crystal	space group	case	functional	distance from oxygen to the furthest atom in its first coordination sphere [Å]	strain perpendicular to the (010) plane [%]
orthorhombic Ti2N2O	Cmc21	(010) biaxial strain, ε = +0.75%	DFT-PBEsol	1.816	-1.151